* Si(111), with one F on each top Si atom, etch step (*Si)3Si• + Br2(g) → (*Si)3SiBr + Br(g) (the dangling bond taking Br from Br2), 1.15 nm² cell: HSE06-D3(BJ)//r2SCAN+rVV10 with a CCSD(T) cluster correction (remark: not checked against measurements) E_des of the gaseous product 0.04 eV
* aqueous cleavage of the Si-N bond of SiF2-NH in the ring SiF2NH(SiH2NH)2 (a cluster model of silicon nitride) by HF with H3O⁺, associative route in 1 M pre-associated etchant with 3 extra explicit solvent waters: LC-ωPBE-D3(BJ)/SMD//B3LYP-D4 (remark: this method missed its lab check) ΔG of the reactant complex vs. separated reactants (25 °C) 28.0 kJ/mol, ΔG of the first intermediate (adduct) vs. separated reactants at 25 °C 10.3 kJ/mol, Gibbs free energy change from the isolated reactants to the second transition state (involving 2 H transfers) at 25 °C 22.2 kJ/mol, second-intermediate free energy referenced to the free reactants (adduct, 25 °C) -14.0 kJ/mol, free energy of the third transition state (Si-N bond breaking) with respect to the isolated reactants at 25 °C 0.1 kJ/mol, free energy of the product complex with respect to the isolated reactants at 25 °C -81.1 kJ/mol
* molybdenum (Mo) in Im-3m, B at a vacancy trap site: r²SCAN (remark: not checked against measurements) log10 of the vacancy concentration per host atom required to trap 50% of the B at 100 °C -38.2, log10 of the vacancy concentration per host atom required to trap 50% of the B at 400 °C -21.9, log10 of the vacancy concentration per host atom required to trap 50% of the B at 800 °C -14.4
* gas-phase reaction TiCp(NH2)3 → TiCp(NH2)2 + NH2: a collision-limit estimate on r2SCAN-D4//PBE0-D3(BJ) (remark: not checked against measurements) log10 k_∞ (s⁻¹), upper bound, 200 °C -15.8, log10 k_∞ (s⁻¹), upper bound, 300 °C -9.7, log10 k_∞ (s⁻¹), upper bound, 400 °C -5.4